Calculated properties

Ru(0001)/a-SiO₂/Ru(0001) stack with 1.1 extra O atoms per nm², Ru atom (bonded to 1 O at 1.93 Å and 9 Ru at 2.55 to 2.77 Å; bonded to the added O; 4.1 Å into the electrode from the electrode's other outer plane) at interstitial O (3.5 Å into the electrode from the electrode's outer plane) in a stack | LAK ΔSCF on r2SCAN geometries (remark: atoms' shifts narrowly missed their lab check; one small model of the interface) | difference of the Ru 3d binding energy from that of gaseous RuO4 (the solid's counted from the Fermi level, and the gas's from the vacuum level) -15.02 eV | core-level Ru 3d binding-energy shift (relative to the mean line inside the electrode without the defect) 0.20 eV